{"compound": "CuMoO4-III", "system": "Re_{Cu} defect, 1/4 substitution", "method": "PBEsol", "remark": "not the ground state; doubtful: the moment doesn't fit the electron count, so bands are partly filled on this k-mesh", "density of states within about 0.4 eV of the Fermi level [states/eV per atom]": 0.403, "spin polarisation near the Fermi level [%]": 6.36, "net spin moment of the cell [μB]": 1.326, "largest spin moment on one atom [μB]": 0.550}
{"compound": "TbNiSb2", "space_group": "P4/nmm", "method": "MACE-MPA-0 (machine-learned potential)", "volume [Å³/atom]": 22.6}